formula  space group  case  method  remark  defect formation energy [eV]
TiHf2Se2Te4  -  neutral titanium-on-tellurium antisite defect (next to 3 Hf) in a sheet, 27-atom cell, from the pure elements  DFT (LDA)  doubtful: it includes the strain energy of another functional's geometry  3.40
indium gallium antimonide In3Ga4Sb7  P1, no. 1  neutral indium vacancy (site 2 of 3), 28-atom cell, from the pure elements  SevenNet-l3i5 (machine-learned potential)  -  1.05
In3Ga5N8  Pm  neutral In vacancy (site 2 of 3), 32-atom cell, from the pure elements  PET-OMat-S (machine-learned potential)  -  5.56
cadmium aluminum telluride CdAl2Te4  P-42m, no. 111  neutral aluminum-on-cadmium antisite defect, 28-atom cell, from the pure elements  r2SCAN+D3(BJ)-ATM  doubtful  1.14
intermetallic Au2Cu3InSn6  Cm, no. 8  neutral copper vacancy (next to 1 Au, 1 Cu and 6 Sn), 36-atom cell, from the pure elements  BEEF-vdW  doubtful: it includes the strain energy of another functional's geometry  0.07
indium gallium aluminum antimonide In3GaAl4Sb8  Pm, no. 6  neutral antimony-on-indium antisite defect (site 2 of 3), 32-atom cell, from the pure elements  DFT-PBEsol  doubtful  1.34
Al2InB3N6  Cm, no. 8  neutral nitrogen vacancy (site 1 of 6), 36-atom cell, from the pure elements  DFT-PBEsol  -  3.72
intermetallic Y3Cu9Al2  C2/m, no. 12  neutral yttrium vacancy (18-fold site), 28-atom cell, from the pure elements  DFT-r2SCAN  -  3.60
Pb7Se4Te3  Immm, no. 71  neutral tellurium vacancy (site 1 of 2), 28-atom cell, from the pure elements  DFT-r2SCAN  -  2.27
niobium titanium carbide NbTi5C6  P2/m, no. 10  neutral carbon vacancy (site 1 of 4), 24-atom cell, from the pure elements  DFT-PBEsol  -  0.99
intermetallic Au3Cu13  Amm2, no. 38  neutral gold vacancy (next to 1 Au and 11 Cu), 32-atom cell, Au-rich  SevenNet-0 (machine-learned potential)  -  1.05
palladium tin antimonide Pd7SnSb2  I4/mmm, no. 139  neutral palladium vacancy (8-fold site), 30-atom cell, from the pure elements  DFT-PBEsol  -  1.00
cesium rubidium silver arsenide CsRb2Ag3As2  R-3m, no. 166  neutral arsenic vacancy, 32-atom cell, from the pure elements  DFT (LDA)  doubtful: it includes the strain energy of another functional's geometry  2.54
Hf2Zr2NbS10  P3m1  neutral S vacancy (site 1 of 10), 45-atom cell, from the pure elements  optB88-vdW  doubtful: it includes the strain energy of another functional's geometry  3.81
Sr4HfO6  R-3c  neutral Sr vacancy (6-fold site), 44-atom cell, from the pure elements  DFT-PBEsol  -  6.51
SnTiSSe3  P3m1, no. 156  neutral selenium-on-sulfur antisite defect (next to 3 Ti), 36-atom cell, from the pure elements  r2SCAN+D3(BJ)  -  0.34
intermetallic CoCuAl  P21/m, no. 11  neutral cobalt vacancy, 24-atom cell, from the pure elements  rMS-RPBEl  doubtful: it includes the strain energy of another functional's geometry  1.23
intermetallic CaAg2Cu9  C2/m, no. 12  neutral oxygen at an interstitial site, 36-atom cell, from the pure elements  DFT-HSE06  doubtful: it includes the strain energy of another functional's geometry  -0.63
intermetallic CaIn2Bi  P4/mmm, no. 123  neutral calcium self-interstitial, 32-atom cell, from the pure elements  vdW-DF-C09  doubtful: it includes the strain energy of another functional's geometry  0.38
intermetallic Ta6W5Al  C2/m, no. 12  neutral tantalum vacancy (next to 2 Al, 6 Ta and 6 W), 24-atom cell, from the pure elements  DFT-r2SCAN  -  4.23
intermetallic Ca6Au5Cu  Cmmm, no. 65  neutral gold vacancy (site 3 of 3), 36-atom cell, from the pure elements  PET-MAD-S 1.6 (machine-learned potential)  -  1.54
Hf3Fe2In  P4/mmm  neutral In vacancy, 24-atom cell, from the pure elements  PET-OMat-S (machine-learned potential)  -  2.11
intermetallic AuAgIn  I4mm, no. 107  neutral silver vacancy, 27-atom cell, from the pure elements  r2SCAN+D3(BJ)  -  0.23
gallium aluminum antimonide Ga5AlSb6  Pm, no. 6  neutral gallium-on-antimony antisite defect (site 3 of 6), 24-atom cell, from the pure elements  DFT-r2SCAN  -  1.55